First-principles data

Task: estimate the optB88-vdW result for BiAlS₃ [R3c, rhombohedral] (under an applied pressure of 0.5 GPa).
Answer: average volume per atom 22.0 Å3/atom

Q: What does MACE-MPA-0 (machine-learned potential) give for CoNi₂Si₆ [Immm, orthorhombic] (under uniaxial strain of +1.5% in the [100] direction)?
A: The average volume per atom is 13.3 Å3/atom.